[TM] Ca3Pt4Ga2 (C2/m), (010) surface, 8.5 Å film: average DOS within approximately ±0.2 eV of the Fermi level = 0.510 states/eV per atom
[OFR2] monoclinic Ca2Pd2Au3 (No. 12), (001) slab, 19.2 Å film: average DOS within approximately ±0.2 eV of the Fermi level = 0.340 states/eV per atom
[DFT (LDA)] monoclinic CuRuBr6 (No. 12) (remark: doubtful: it includes the strain energy of another functional's geometry): E_form = -0.5 eV/atom
[MS1] BaCaAu2As2 (P-3m1), (11-20) surface, 6.7 Å film (remark: doubtful: it includes the strain energy of another functional's geometry): surface energy σ = 0.8 J/m²
[DFT-HSE06] beta-magnesium molybdate, substitutional P impurity at the Mg site (site 1 of 2), 25% P: cell length a = 10.18 Å, cell parameter along the b axis = 9.745 Å, c lattice constant = 7.041 Å, mean distance between the dopant and its 6 nearest neighbours = 2.325 Å, volume change per atom = 3.514 %
[DFT-r2SCAN] monoclinic Hf4Zr3C3N4 (No. 8), substitutional B impurity at the C site (site 2 of 3), 1 in 9: cell length a = 5.650 Å, cell parameter along the b axis = 3.263 Å, c lattice constant = 18.74 Å, mean distance between the dopant and its 6 nearest neighbours = 2.317 Å, volume change per atom = 0.580 %
[r2SCAN+SOC] LaRhPdSi2 (I-4m2), (100) surface, 8.3 Å film: vacuum work function = 4.0 eV
[r2SCAN+SOC] tetragonal SrMg4 (No. 87): average DOS within approximately ±0.2 eV of the Fermi level = 0.440 states/eV per atom